Calculated properties

Q: What does r²SCAN give for Zn2O (space group P42/mmc)?
A: The ΔHf is -0.83 eV atom⁻¹.

Q: What does r²SCAN+rVV10 give for Ni3As2 (space group P-6m2)?
A: The ΔHf is -0.15 eV atom⁻¹.

Task: estimate the r²SCAN+U+rVV10 result for CuFe(CO3)2 (space group P-1).
Answer: ΔHf -1.42 eV atom⁻¹

Task: estimate the r²SCAN+rVV10 result for YGeF7 (space group Pmmn).
Answer: ΔHf -3.43 eV atom⁻¹

Task: estimate the r²SCAN result for Tl2CaO2 (space group P-3m1) (spin-unpolarized).
Answer: ΔHf -1.71 eV atom⁻¹

Task: estimate the r²SCAN result for LiTmTa5 (space group P63/mmc).
Answer: ΔHf 0.28 eV atom⁻¹

Task: estimate the r²SCAN result for GaNbO3 (space group P2_1/c).
Answer: ΔHf -2.34 eV atom⁻¹

Q: What does r²SCAN give for Ag2MgO2 (space group P2_12_12)?
A: The ΔHf is -1.19 eV atom⁻¹.

Task: estimate the r²SCAN+rVV10 result for RuWO4N (space group Pccn).
Answer: ΔHf -1.62 eV atom⁻¹

Q: What does rev-vdW-DF2 give for Pd3As2S6 (space group R3)?
A: The ΔHf is -0.27 eV atom⁻¹.

Task: estimate the r²SCAN+rVV10 result for YRhGaSb3 (space group P4mm).
Answer: ΔHf -0.66 eV atom⁻¹

Task: estimate the r²SCAN result for GaZr3N5 (space group C2/m) (no spin).
Answer: ΔHf -1.50 eV atom⁻¹